Simulation summary

According to TPSS, PbMg2IBr5 (space group Pm) (remark: doubtful: it includes the strain energy of another functional's geometry) has an energy of mixing from PbMg2I6 and PbMg2Br6 in the R3m structure of 8.936 meV/atom.
At the TPSS level, Pb2Mg4I11Br (space group Pm) (remark: doubtful: it includes the strain energy of another functional's geometry) shows an energy of mixing from PbMg2I6 and PbMg2Br6 in the R3m structure of 1.138 meV/atom.